Computed values

formula	symmetry	method	remark	harmonic mean of the directional hole effective masses [mₑ]
KCN₆O₂	P-1, no. 2	HISS	doubtful	2.881
Ga₇AlGe₄O₂₀	P2, no. 3	r2SCAN	doubtful	3.631